Computed values

clean c(4×4)β surface of AlAs(001), reaction H2S(g) → SH* + H* (dissociative adsorption) at the two atoms of one dimer (bare As and bare As), middle dimer of its block, 1.28 nm² cell | RPBE//r2SCAN+rVV10 (remark: r2SCAN+rVV10 missed its lab check on barriers) | ΔE‡ relative to the adsorbed reactants: 1.38 eV | TS energy relative to isolated reactants: 1.49 eV | reverse barrier: 0.26 eV | overall barrier E_b (biggest climb from any state to a downstream state in the energy diagram): 1.49 eV
amorphous In-Ga oxide (In:Ga = 1:5), O atom (bonded to 1 In and 2 Ga at 1.87 to 2.16 Å) (the higher in coupling of 2 such), defect-free, quenched sample 7 | HSE06 on r2SCAN geometries (remark: such values missed their lab check; a learned potential made the glass) | C_Q (e²qQ/h) of ¹⁷O: 5.13 MHz
Hf-site Sc in free-standing 1T-HfS2 single layer | r2SCAN+rVV10 | lowest-energy charge state for a mid-gap Fermi level: -1 e
α-cristobalite SiO2(101) with 4.9 single silanols per nm², O atom (in ClHO2V; bonded to H and V; accepting an H bond from O, donating an H bond to O) of the adsorbed product of the step O-VOCl2* + H2O → O-VOCl(OH)* + HCl (earlier: VOCl3 binds at O-H and loses Cl as HCl), coverage 0.61 per nm² | r2SCAN+rVV10 (remark: the product may have lower forms) | O–H bond length: 0.98 Å | O–V bond length: 1.76 Å | H···acceptor distance of the hydrogen bond accepted from O: 2.04 Å | hydrogen-bond distance from the donated H to the O acceptor: 1.87 Å | height along the surface normal, measured from the adsorbate-free slab's topmost heavy atom: 1.2 Å
SiMe3(NMe2) adsorbed on a free monolayer of MoSe2, undissociated, 0.66 molecules/nm² | RPBE-D3//r2SCAN+rVV10 (remark: not checked against measurements) | adsorption energy, defined as E(adsorbate/surface) − E(surface) − E(free adsorbate): -0.63 eV
fluorinated m-HfO2(-111) slab with 18.3 F atoms per nm² of surface, O atom (bonded to H and C; donating an H bond to F) of intact adsorbed CF3COOH, θ = 0.76 nm⁻² | PBEsol ΔSCF on r2SCAN+rVV10 geometries (remark: its lab check passed, but had no case like this; the surface is metastable, as it has a lower form; a bond of the surface opens) | O 1s binding energy (referenced to the vacuum level of the adsorbate-free surface, calibrated to one measured line): 540.90 eV | E_B(O 1s) − E_B(substrate O 1s): 3.07 eV
fluorinated alpha-Al2O3(0001), 10.2 F/nm², ligand transfer F* + Al(CH3)3 → CH3* + AlF(CH3)2, which hands CH3 to a top Al atom (originally bonded to 2 O and 2 F; already with 2 CH3 in place of as many F), simulation cell with a 1.37 nm² cross-section parallel to the surface | RPBE//r2SCAN+rVV10 (remark: not checked against measurements; a state may be metastable; the starting surface has a lower form) | reaction energy from the separated reactants to the separated products, in the surface's lowest form found: 1.17 eV
HCOOH on the (321) surface of molybdenum precovered with 3.6 N(CH3)2 species per nm², 1.11 nm² of surface per periodic cell | rev-vdW-DF2 | sum of net atomic Bader charges over the adsorbate: -1.05 e | adsorption-induced work function shift Δφ: 0.12 eV | wavenumber of the stiffest harmonic adsorbate mode: 3384 cm-1
vapor-phase ligand metathesis of Ti(CH3)Cl3 with Al(C2H5)3 giving Ti(C2H5)Cl3 and Al(C2H5)2(CH3) | transition-state theory with Eckart tunneling on PW6B95-D3(BJ)//ωB97X-D3(BJ) (remark: not checked against measurements) | log₁₀[k_∞(100 °C)/(cm³ molec⁻¹ s⁻¹)]: -16.9 | log₁₀[k_∞(200 °C)/(cm³ molec⁻¹ s⁻¹)]: -16.8 | log₁₀[k_∞(300 °C)/(cm³ molec⁻¹ s⁻¹)]: -16.7 | log₁₀[k_∞(400 °C)/(cm³ molec⁻¹ s⁻¹)]: -16.6
RhH(CO)3 + CH3CH2I → RhH(C2H5)I(CO)3 (gas phase, oxidative addition) | transition-state theory with Eckart tunneling on PW6B95-D3(BJ)//ωB97X-D3(BJ) (remark: the same calculation in ωB97M-V missed its lab check on rates; may be far slower at low pressure; backside and radical paths weren't searched) | log₁₀[k_∞(100 °C)/(cm³ molec⁻¹ s⁻¹)]: -31.1 | log₁₀[k_∞(200 °C)/(cm³ molec⁻¹ s⁻¹)]: -27.7 | log₁₀[k_∞(300 °C)/(cm³ molec⁻¹ s⁻¹)]: -25.5 | log₁₀[k_∞(400 °C)/(cm³ molec⁻¹ s⁻¹)]: -24.0
O vacancy near the SiO2 interface on the polar faces of 4H-SiC (model 3), a-SiO2, 0.8 Å from interface 1 with the Si-terminated (0001) face of 4H-SiC, 2-Si-bonded site | HISS (remark: one site in one model; the same calculation in HSE06 missed its lab check) | effective electron correlation energy, U_eff, of the defect in charge state +1: -1.77 eV
the gas-phase ligand exchange AlH(CH3CH(CH3)O)(CH3) + SiH4 → AlH2(CH3CH(CH3)O) + SiH3CH3 | ωB97X-D3(BJ) | activation entropy ΔS‡ at 298 K and 1 bar for the singlet pathway from isolated reactants: -167.1 J/(mol K) | ZPE contribution to ΔH‡ relative to the separated reactants on the singlet surface: 12.9 kJ mol⁻¹
amorphous In-Zn oxide (In:Zn = 1:1), O atom (bonded to 2 In and 2 Zn at 1.88 to 2.23 Å), defect-free, quenched sample 6 | HSE06 on r2SCAN geometries (remark: such values missed their lab check; a learned potential made the glass) | C_Q (e²qQ/h) of ¹⁷O: -1.35 MHz
gaseous Al2(C7H17N2O)2(Me)4 (C7H17N2O has SMILES CN(C)CC([O-])CN(C)C), from the crystal with space group P-1, 1 formula unit per primitive cell, hypothetical packing copied from the In analogue, an ordered model of a disordered crystal | rev-vdW-DF2 | harmonic wavenumber of the lowest-frequency vibrational mode: 15 cm-1
NH2 adsorbed on Ir(111) precovered with 1.9 hfac per nm², 1.61 nm² cell, hfac: hexafluoroacetylacetonate | rev-vdW-DF2 (remark: this method missed its lab check on clean surfaces; the layer rearranges into a higher form than its reference, and a lower one may exist) | ΔE_form (ref. NH3(g) and H2(g)): -0.60 eV
an O vacancy near the interface of amorphous SiO2 on β-Ga2O3(010), 1.5 Å into the amorphous SiO2 from interface 1, at a site bonded to 2 Si | TASK (remark: one site in one model; one charge is only metastable; includes a wider rearrangement of the stack; the same calculation in HSE06 missed its lab check) | thermodynamic transition level ε(+1/0) relative to the β-Ga2O3 VBM: -0.03 eV